- HfO4Zr (P-4m2): AM05 E_f -3.53 eV/atom
- Hf4S5Se2Te (Cm): PET-MAD-S 1.6 (machine-learned potential) E_f -1.65 eV/atom
- CuFeV4O12 (P-1): LDA E_f -2.25 eV/atom
- Ag2Pb (P6/mmm): PBE E_f 0.12 eV/atom
- SbTe2I (Pmma): PBEsol E_f -0.15 eV/atom
- Cu3Se2Te (P3m1): SevenNet-l3i5 (machine-learned potential) E_f -0.09 eV/atom
- AlCu (Pm-3m), optimized from the CsCl prototype: WC E_f -0.18 eV/atom [measured: AlCu (C2/m): formation enthalpy = -9.8 kcal/mol (298 K)]
- Au3Co2Fe2Pt (P4mm): PBE E_f 0.03 eV/atom
- Al4BN6Y (P3m1): PBEsol E_f -1.16 eV/atom
- O5SbTa (Pmc21): PBE E_f -1.89 eV/atom
- InGa7Se7S (P3m1): SevenNet-0+D3(BJ) (machine-learned potential) E_f -0.58 eV/atom
- CoHgO2 (R3m): LDA (remark: not the ground state; doubtful: it includes the strain energy of another functional's geometry) E_f -0.62 eV/atom
- In2GaSb2As (Imm2): PBE (remark: doubtful: it includes the strain energy of another functional's geometry) E_f -0.15 eV/atom
- Ca2O6TiZr (P4/mcc): SevenNet-l3i5 (machine-learned potential) E_f -3.13 eV/atom
- CdSe2Zn (P3m1): PET-OMat-S (machine-learned potential) E_f -0.64 eV/atom
- In4SbAs3 (P-43m): MS2 E_f -0.18 eV/atom
- GeSi7Sn2 (Imm2): PBEsol E_f 0.10 eV/atom
- CGeSn2 (P3m1): PBEsol E_f 0.66 eV/atom
- KO6RbSb2 (P4/mmm): MACE-MPA-0 (machine-learned potential) E_f -1.61 eV/atom
- PtS4Zr (P-3m1): PBE+D3(BJ) E_f -1.06 eV/atom
- CuAlTe2 (I-42d): PBEsol E_f -0.29 eV/atom
- LaNaO6Ru2 (P4/mmm): MS2 (remark: doubtful: it includes the strain energy of another functional's geometry) E_f -1.74 eV/atom
- ilmenite-type ZnSnO3 (R-3): PBE+D3 (remark: doubtful: it includes the strain energy of another functional's geometry) E_f -1.63 eV/atom
- Au3In (Fm-3m): r2SCAN E_f -0.10 eV/atom